Simulation summary

| Compound | System | Theory | Remark | Result |
|---|---|---|---|---|
| H2O adsorbate on the Ti-terminated face of bare TiN(111) | associative (non-dissociative) adsorption at 1.08 nm⁻² | r2SCAN+rVV10 | the slab's magnetism is unchecked; the slab's magnetism is probably much exaggerated; at best metastable, as a reacted form is lower in r2SCAN+rVV10 | shortest bond length between an O atom of the adsorbate and an Ti atom of the surface 2.19 Å; largest change in O-H bond length on adsorption 0.012 Å |
| phenol adsorbed on bare C54-TiSi2(001) | associative (non-dissociative) adsorption at 0.64 nm⁻² | optB88-vdW | the thin slab distorts; the surface is metastable, as it has a lower form | shortest bond length between an O atom of the adsorbate and an Ti atom of the surface 2.22 Å |